Simulation summary

- intermetallic Pd7In3(110) surface in No. 12, 7.8 Å thick film: HSE06 (remark: doubtful: it includes the strain energy of another functional's geometry) E_surf 1.4 J/m^2
- InCdTiCl6 in P312, (11-20) surface, 9.9 Å film: HSE06 E_surf 0.1 J/m^2
- intermetallic TiV2(110) surface in No. 139, 6.4 Å thick film: BEEF-vdW (remark: doubtful: it includes the strain energy of another functional's geometry) E_surf 2.3 J/m^2
- intermetallic TaPd2(010) surface in No. 71, 7.7 Å thick film: HSE06 (remark: doubtful: it includes the strain energy of another functional's geometry) E_surf 2.6 J/m^2
- BaAuAgGe2 (barium gold silver germanide) in No. 119, (100) surface, 4.6 Å thick film: HSE06 (remark: doubtful: it includes the strain energy of another functional's geometry) E_surf 0.7 J/m^2
- Sc2SbS(001) surface in No. 62, 6.5 Å thick film: r2SCAN E_surf 1.5 J/m^2
- intermetallic Lu5Ir2(001) surface in No. 15, 3.5 Å thick film: PBEsol E_surf 1.3 J/m^2
- Mg2CdN2 in I4/mmm, (110) surface, 8.8 Å film: PBEsol E_surf 0.6 J/m^2
- Ca2BiF in P21/c, (001) surface, 6.9 Å film: PBEsol E_surf 0.4 J/m^2
- WCo2Al in P4/mmm, (110) surface, 7.6 Å film: MACE-MPA-0 (machine-learned potential) E_surf 2.5 J/m^2
- Zr2ZnN (zirconium zinc nitride) in No. 63, (100) surface, 8.1 Å thick film: PBEsol E_surf 2.2 J/m^2
- Zr3NbC2N2 in R-3m, (11-20) surface, 4.8 Å film: MACE-MPA-0 (machine-learned potential) E_surf 2.8 J/m^2
- intermetallic Ta4Co5(100) surface in No. 139, 8.0 Å thick film: HSE06 (remark: doubtful: it includes the strain energy of another functional's geometry) E_surf 3.3 J/m^2
- intermetallic Ti3Au5(110) surface in No. 123, 7.2 Å thick film: HSE06 (remark: doubtful: it includes the strain energy of another functional's geometry) E_surf 1.3 J/m^2
- Ba3In2Ge4 (barium indium germanide) in No. 12, (110) surface, 8.4 Å thick film: PET-OMat-S (machine-learned potential) E_surf 0.5 J/m^2
- Sc2FeAg in P4/mmm, (110) surface, 4.4 Å film: HSE06 (remark: doubtful: it includes the strain energy of another functional's geometry) E_surf 1.5 J/m^2
- Cd2ZnSeTe2(100) surface in No. 119, 11.0 Å thick film: PBEsol E_surf 0.3 J/m^2
- intermetallic ZrBi(001) surface in No. 129, 12.5 Å thick film: LDA (remark: doubtful: it includes the strain energy of another functional's geometry) E_surf 0.4 J/m^2
- C14 Laves phase ScTc2(10-10) surface in No. 194, 13.5 Å thick film: LDA (remark: doubtful: it includes the strain energy of another functional's geometry) E_surf 2.6 J/m^2
- CaZnGa3 in I4mm, (100) surface, 6.2 Å film: r2SCAN E_surf 0.9 J/m^2
- LaSnSe (lanthanum tin selenide) in No. 139, (100) surface, 6.3 Å thick film: PET-OMAD-S (machine-learned potential) E_surf 0.8 J/m^2
- Zr3Co2Cu in P4/mmm, (110) surface, 6.7 Å film: r2SCAN E_surf 1.7 J/m^2
- Ta2NbW5 in I4/mmm, (100) surface, 6.8 Å film: HSE06 (remark: doubtful: it includes the strain energy of another functional's geometry) E_surf 3.5 J/m^2
- intermetallic FeCo3Pd2(10-10) surface in No. 164, 9.0 Å thick film: HSE06 (remark: doubtful: it includes the strain energy of another functional's geometry) E_surf 1.6 J/m^2